When the gas-phase reaction Ti(NMe2)3(O2CH) → Ti(NMe2)3 + O2CH is calculated with a collision-limit estimate on CCSD(T)//PBE0-D3(BJ) (remark: not checked against measurements; a large T1 diagnostic; the program warned about an electronic state), the maximum possible log10 k∞ at 200 °C, k∞ in s⁻¹ is -37.1, the maximum possible log10 k∞ at 300 °C, k∞ in s⁻¹ is -27.3 and the maximum possible log10 k∞ at 400 °C, k∞ in s⁻¹ is -20.4.
When W$_{Ga}$ in IGZO (P2/m, #10) (Ga and Zn ordered in rows, charge +1, spin 1, about Cs symmetry, nucleus: In with 6 O at 2.15 to 2.26 Å, 3.7 Å from the atom with the most spin) is calculated with r2SCAN on HSE06 geometries, the C$_Q$(¹¹⁵In) is 195 MHz and the ∫(ρ↑ − ρ↓) dV over the atom's Voronoi cell is 0.003 electrons.
We ran ωB97X-D3(BJ) on gaseous Rh(GeH2Cl)Cl2 and found that its dipole moment is 1.63 D.
When the etch step (*O)SiF3 + HCl(g) → *OH + SiClF3(g) (HCl breaking the last Si-O back bond; once the site has reacted with 2 HF) on α-cristobalite SiO2(101) with 4.9 NH2 per nm² (1.63 nm² cell) is calculated with HSE06-D3(BJ)//r2SCAN+rVV10 with a CCSD(T) cluster correction (remark: r2SCAN+rVV10 missed its lab check on barriers; a higher saddle may lie on the way; a proton is already shared or passed in the adsorbed state; the surface is metastable, as it has a lower form), the activation energy E$_a$ with respect to the adsorbed reactant state is 1.93 eV.
We ran r2SCAN on O$_{i}$ in ferroelectric orthorhombic hafnia (net spin moment: 0 μB for charge +2, 1 μB for charge +1, metastable defect configuration for charge +2) (remark: one charge is never the lowest (negative U); one vibration describes it poorly; one charge would lose its carrier to a band; from an extrapolated curve; such barriers missed their lab check, and real ones can be far lower) and found that its height of the crossing point above the initial-state minimum in the configuration coordinate diagram, hole capture at q = +1 is 0.69 eV.
We ran r2SCAN+rVV10 on the etch step (*NH)(*O)SiF2 + HCl(g) → (*NH)SiClF2 + *OH (HCl breaking the Si-O back bond; once the site has reacted with 1 HF) on amorphous Si$_2$N$_2$O with 1.7 × 10¹⁴ NH$_2$/cm², 3.4 × 10¹⁴ OH/cm² and 3.4 × 10¹⁴ NH/cm² (at the Si initially bonded to F at 1.58 and 1.60 Å, O at 1.62 Å and N at 1.68 Å, breaking its 1.62 Å bond, 1.18 nm² cell) (remark: its edge-sharing tetrahedra may be unusually reactive; one patch of a glass that a learned potential made; one site of one small amorphous model; the surface is metastable, as it has a lower form) and found that its change in outward dipole moment per cell from the initial surface to the adsorbed products is -0.56 e Å.
We ran PBEsol on rescaled r2SCAN geometries on a freestanding 1.28-nm-thick (0001)-oriented thin film of tungsten carbide (P-6m2, #187) (9-atomic-layer slab, W termination on both surfaces, ordered Cl overlayer adsorbed on the upper one at a coverage of 6.8 atoms/nm², 300 K, current ∥ [11-20]) (remark: not checked against measurements; the adsorbed atoms are so close that they probably repel and overlap) and found that its ballistic conductance per unit width is 6.04 G₀/nm, its Sharvin conductance per unit area is 0.368 ×10¹⁵ S/m², its ballistic G/A as a fraction of the bulk value is 1.21, its relative conductivity σ/σ$_{bulk}$ (constant-τ approximation, same τ for both) is 0.993 and its G$_{bal}$/G$_{bal}$,clean along the same crystal direction is 0.864.
When CH$_3$ on Cl/Mo(110) at an Cl precoverage of 8.9 atoms/nm² (in-plane cell area 1.12 nm²) is calculated with optB88-vdW//rev-vdW-DF2 (remark: the same calculation in rev-vdW-DF2 missed its lab check on clean surfaces; the layer rearranges into a higher form than its reference, and a lower one may exist), the chemisorption or physisorption energy (negative if bound) is -1.02 eV and the change in E$_{ads}$ with respect to the pristine surface (positive = less strongly bound) is 1.56 eV.
When an O vacancy near the interface of orthorhombic HfO2(100) on amorphous SiO2 (3.0 Å into the orthorhombic HfO2 from interface 2, at a site bonded to 4 Hf) is calculated with HSE06 (remark: one site in one model), the spin-only total magnetic moment of the supercell, charge state +1 is 1 Bohr magnetons, the minimum Hf–Hf distance across the vacancy (q = +1) is 3.54 Å and the largest local magnetic moment by Hirshfeld analysis, on Hf, charge state +1 is 0.21 Bohr magnetons.
We ran G0W0@ωB97X-D3(BJ)//ωB97X-D3(BJ) on gaseous SbF3 (name: antimony trifluoride) and found that its ionisation energy of occupied level 1, counted from the highest, degenerate levels grouped is 12.5 eV.
We ran HSE06 on r2SCAN geometries on an In atom (bonded to 5 O; 3.80 Å from the defect) at an O vacancy holding two H (charge 0; as two H on metals; the missing O was bonded to 2 Ga and 1 Zn; nearest metals Zn at 1.7 Å, Ga at 1.9 Å, Ga at 2.1 Å, Ga at 3.1 Å and Zn at 3.3 Å) in amorphous 1:2:1 indium-gallium-zinc oxide (remark: such values missed their lab check, which had only other elements; a learned potential made the glass) and found that its ¹¹⁵In C_Q is 122 MHz.
We ran DD-PBE0 on HSE06 geometries on the S$_{C}$–Be$_{C}$ center in carbon (Fd-3m, #227) (charge -1, spin 1/2, about Cs symmetry, nucleus: S with 3 C at 1.70 to 1.78 Å and 1 Be at 1.76 Å, part of the defect and with the most spin) and found that its ³³S nuclear quadrupole coupling constant is 24.9 MHz and its ∫(ρ↑ − ρ↓) dV over the atom's Voronoi cell is 0.269 electrons.
We ran HSE06 on N on Si's site near the interface of pseudomorphic Si0.75Ge0.25 on Si(001) (Si$_{0.75}$Ge$_{0.25}$ side of interface 1, d = 0.3 Å, NN = 1 Ge + 3 Si) (remark: one site in one model) and found that its spin-only total magnetic moment of the supercell, charge state +1 is 0.00 Bohr magnetons, its nearest-neighbour distance of the N atom (N–Si), q = +1 is 1.866 Å and its IAO charge of the N atom, charge state +1 is -0.92 e.
We ran PBE0-D3(BJ)/SMD//B3LYP-D4 on the aqueous cleavage of the Si-H bond of SiH(NH2)2-H (a cluster model of hydrogen-rich nitride or polysilazane) by F⁻ (3 additional explicit water molecules, 1 M etchant, associative mechanism) (remark: this method missed its lab check) and found that its reactant-complex free energy at 25 °C, referenced to the free reactants is 28.4 kJ mol⁻¹, its ΔG‡(TS1) relative to separated reactants (Si–O formation + 2 H transfers, 25 °C) is 77.8 kJ mol⁻¹, its ΔG(INT1, adduct) at 25 °C relative to separated reactants is 7.9 kJ mol⁻¹, its free energy of the second transition state (formation of the Si–F bond) relative to the isolated reactants at 25 °C is 64.2 kJ mol⁻¹, its Gibbs free energy of the second intermediate (adduct) relative to the separated reactants at 25 °C is 36.4 kJ mol⁻¹ and its Gibbs energy ΔG of the Si–H bond-breaking transition state TS3 at 25 °C referenced to infinitely separated reactants is 79.6 kJ mol⁻¹.
We ran HSE06 on r2SCAN geometries on the recoil ejection of MgF4 from the surface of initially bare MgO(100), with O replaced by 2 F at 2.8 per nm² (kick along the outward normal to the group MgF4 as a whole with ligands that it shared with its neighbours, which has 4 F-Mg bonds to the surface and whose Mg is outermost, 1.41 nm² cell at 0 K) (remark: not checked against measurements) and found that its frozen-geometry removal energy E$_{rem}$ of neutral MgF$_4$ is 16.59 eV.
We ran PBE0-D3(BJ) on the gas-phase reaction BMe2(NHtBu) → BMe2(NH2) + Me2C=CH2 (remark: not checked against measurements) and found that its ΔS^‡ for one step at 298 K, 1 bar is 19 J/(mol K).
When Rh-on-Rh(111) thermal ALD with bis(ethylene)(cyclopentadienyl)rhodium dosed before CH$_3$OH in each cycle (doses: 10 Pa for 2 s then 100 Pa for 10 s, with 5 s purges) is calculated with a mean-field microkinetic model on r2SCAN+rVV10//rev-vdW-DF2 (worse than guessing on published processes) (remark: this model missed its lab check; the model has no sink for the precursor's carbon, so any that stays limits growth; the slab's lower magnetic state isn't used; no growth of Rh, with solid C favoured; that may be false, as this functional puts deposition too far uphill; not yet steady), the net Rh deposition per ALD cycle at 200 °C is 0.00 atoms/nm².
When an O atom (bonded to 3 In and 1 Zn; 3.75 Å from the defect) at interstitial H (charge -1; as a hydroxyl; nearest metals Zn at 2.5 Å, Zn at 2.5 Å, In at 2.6 Å, In at 2.9 Å and In at 3.1 Å) in non-crystalline In-Zn oxide of metal composition In:Zn = 1:1 is calculated with r2SCAN (remark: such values missed their lab check; a learned potential made the glass; it may ionize in a larger cell; metals trap two of the electrons, and in HSE06 such forms are almost never as stable as charge +1; includes a lasting rearrangement of the glass), the ¹⁷O quadrupolar coupling constant C_Q is -3.19 MHz and the asymmetry parameter η of the electric field gradient tensor is 0.24.
We ran r2SCAN on an In atom (bonded to 6 O; 3.78 Å from the defect) at interstitial H (charge +1; as a hydroxyl; nearest metals Ga at 2.5 Å, In at 2.6 Å, In at 2.9 Å, In at 3.0 Å and In at 3.1 Å) in amorphous In-Ga oxide (In:Ga = 3:1) (remark: not checked against measurements; a learned potential made the glass; without the cell's charged background, about 0.2 eV higher per unit of positive charge; with the core hole its sign may differ) and found that its initial-state In 1s core-level binding energy shift relative to the In average in the defect-free film is 0.24 eV and its initial-state indium 1s core-electron binding energy minus that of the same atom without the defect is 0.02 eV.
When an O atom (bonded to 2 Ga and 1 Zn; 3.54 Å from the defect) at interstitial H (charge +1; as a hydroxyl; nearest metals Ga at 2.5 Å, In at 2.6 Å, In at 2.8 Å, In at 2.8 Å and In at 3.1 Å) in amorphous 2:3:1 indium-gallium-zinc oxide is calculated with LAK on r2SCAN geometries (remark: such values missed their lab check; a learned potential made the glass), the ¹⁷O quadrupolar coupling constant C_Q is -4.09 MHz.
When an O atom (bonded to 2 In and 1 Zn; 3.78 Å from the defect) at interstitial H (charge -1; as H on metal; nearest metals Zn at 1.7 Å, In at 1.8 Å, Zn at 2.8 Å, Ga at 3.1 Å and In at 3.2 Å) in amorphous 3:1:1 indium-gallium-zinc oxide is calculated with r2SCAN (remark: such values missed their lab check; a learned potential made the glass; usually not the lowest form at this charge), the ¹⁷O quadrupolar coupling constant C_Q is 5.11 MHz and the asymmetry parameter η of the electric field gradient tensor is 0.08.
When an O atom (bonded to 1 Ga and 2 Zn; 2.75 Å from the defect) at an O vacancy (charge +2; the missing O was bonded to 4 Zn; nearest metals Zn at 2.3 Å, Zn at 2.5 Å, Zn at 2.7 Å, Zn at 2.7 Å and Ga at 3.3 Å) in non-crystalline Ga-Zn oxide of metal composition Ga:Zn = 1:1 is calculated with r2SCAN (remark: not checked against measurements; a learned potential made the glass; without the cell's charged background, about 0.2 eV higher per unit of positive charge; with the core hole its sign may differ), the initial-state O 1s core-level binding energy shift relative to the O average in the defect-free film is 0.19 eV and the initial-state oxygen 1s core-electron binding energy minus that of the same atom without the defect is 0.52 eV.
We ran r2SCAN on (0001) cleavage through a layer of substitutional Al on Ru sites in ruthenium (P6$_3$/mmc, #194) (aluminum sheet concentration 7.9/nm², equivalent to 1 in every 2 primitive planar cells, neutral supercell, split at an interlayer distance of 2.13 Å and then relaxed, Al on the exposed face) (remark: r2SCAN probably overstates the clean faces' magnetism) and found that its work function φ (of the face with Al) is 4.65 eV.
When one impact of a neutral 50 eV Ar atom on Si$_{0.5}$Ge$_{0.5}$(100)-p(2×2) (clean, buckled dimers) (incident at 30° from the normal, on a line that passes 1.60 Å from Ge 1.5 Å below the top and 0.75 Å from Ge 2.9 Å below the top, slab at 0 K, depths below the host's highest atom, negative above it) is calculated with r2SCAN molecular dynamics (remark: one trajectory, not a mean), the nearest-neighbor distance d$_{NN}$ of the projectile at 26.8 fs is 1.74 Å, the nearest-neighbor distance d$_{NN}$ of the projectile at 31.3 fs is 1.43 Å, the nearest-neighbor distance d$_{NN}$ of the projectile at 49 fs is 2.60 Å, the nearest-neighbor distance d$_{NN}$ of the projectile at 72 fs is 2.14 Å, the nearest-neighbor distance d$_{NN}$ of the projectile at 103.2 fs is 2.71 Å and the nearest-neighbor distance d$_{NN}$ of the projectile at 125.8 fs is 4.07 Å.
We ran binary-encounter-Bethe (BEB) theory on G0W0 levels//ωB97X-D3(BJ) on gaseous Ru(PhEt)(cod) (name: (1,5-cyclooctadiene)(ethylbenzene)ruthenium) (remark: not checked against measurements) and found that its total cross section for ionization by electron impact at 50 eV is 50.2 Å², its total cross section for ionization by electron impact at 70 eV is 52.1 Å², its total cross section for ionization by electron impact at 100 eV is 50.1 Å², its total cross section for ionization by electron impact at 200 eV is 39.1 Å², its total cross section for ionization by electron impact at 500 eV is 22.7 Å² and its total cross section for ionization by electron impact at 1000 eV is 13.7 Å².
When gaseous WOCl4(NHMe2) (name: tetrachloro(dimethylamine)oxotungsten) is calculated with binary-encounter-Bethe (BEB) theory on G0W0 levels//ωB97X-D3(BJ) (remark: not checked against measurements), the total cross section for ionization by electron impact at 12 eV is 0.491 Å², the total cross section for ionization by electron impact at 15 eV is 3.51 Å², the total cross section for ionization by electron impact at 20 eV is 10.2 Å², the total cross section for ionization by electron impact at 30 eV is 19.3 Å², the total cross section for ionization by electron impact at 50 eV is 26.7 Å² and the total cross section for ionization by electron impact at 70 eV is 28.2 Å².
When Ta$_{Al}$ in B3 aluminum arsenide (+2 charge state, 1 × 10²⁰ defects per cm³, excluding phonon scattering by free carriers) is calculated with PBEsol (partly with r2SCAN force constants) + T-matrix and Boltzmann transport (remark: the same calculation in r2SCAN missed its lab check on dopants that give free carriers; the defect's scattering is probably a little low; from a small supercell, whose images affect the defect strongly), the relative lowering of the 300 K lattice thermal conductivity is 70 % and the defect contribution to the thermal resistivity at room temperature is 33 m K/kW.
When the Be$_{i}$–Li$_{Ga}$ center in α-gallium nitride (charge +1, spin 1/2, about Cs symmetry, nucleus: Ga with 4 N at 1.93 to 1.95 Å, 1.95 Å from the atom with the most spin, mean of 2 alike) is calculated with HSE06 (remark: the isotropic part lacks core polarization), the gallium-69 contact hyperfine constant is -102 MHz and the b(⁶⁹Ga) (axial hf term, A∥ = a + 2b) is 1.25 MHz.
When an O atom (bonded to 2 In and 2 Zn; 3.97 Å from the defect) at interstitial H (charge -1; as H on metal; nearest metals Zn at 1.6 Å, Zn at 1.7 Å, Ga at 2.5 Å, Zn at 2.5 Å and Ga at 3.0 Å) in amorphous 2:1:3 indium-gallium-zinc oxide is calculated with r2SCAN (remark: not checked against measurements; a learned potential made the glass; usually not the lowest form at this charge; without the cell's charged background, about 0.2 eV higher per unit of positive charge; with the core hole its sign may differ), the initial-state O 1s core-level binding energy shift relative to the O average in the defect-free film is 0.03 eV and the initial-state oxygen 1s core-electron binding energy minus that of the same atom without the defect is 0.32 eV.
We ran ωB97M-V//ωB97X-D3(BJ) on the gas-phase dissociative electron attachment e⁻ + TiCl3(dmae) → TiCl3 + dmae⁻ (dmae: 2-dimethylaminoethoxo) (remark: not checked against measurements) and found that its thermodynamic threshold (T = 0 K) is 2.50 eV.
We ran transition-state theory on r2SCAN+rVV10 on one NO molecule in methyl-terminated OSG (SiCOH) with Me/Si = 1.0 (Si$_{22}$C$_{22}$O$_{33}$H$_{66}$ cell) (at one supercell's bottleneck, with a closest O–H contact of 2.50 Å and its centre 1.68 Å from the nearest atom of the empty host) (remark: not checked against measurements; the glass is a bond-switching model; the search can miss sites where the gas takes an electron or reacts; what the saddle joins is unconfirmed; one of the path's saddles is unconfirmed, so the barrier may be too low; a lower path may be missing; the top is approximate, as no saddle converged; uncertain by an order of magnitude or more; a real film may be far more permeable) and found that its log10 P at 25 °C for that cell (dilute-gas permeability P in mol/(m·s·Pa)) is -16.4, its log10 P at 200 °C for that cell (dilute-gas permeability P in mol/(m·s·Pa)) is -15.9 and its log10 P at 400 °C for that cell (dilute-gas permeability P in mol/(m·s·Pa)) is -15.5.
When the third transition state in the aqueous cleavage of the Mo-N bond of MoO2(OH)-NHMoO2OH (a cluster model of the oxidised surface of a nitride of Mo) by H2O2 (keeping its O-O bond) (3 further explicit waters, etchant at 1 mol/L, a path on which the metal first binds the new group; at this point: Mo-N breaks) is calculated with ωB97M-V/SMD//B3LYP-D4, the Wiberg bond order between the central Mo and the leaving N is 0.05, the IAO net charge q(Mo) of the central atom is 1.89 e and the IAO charge q(N) of the leaving atom is -0.93 e.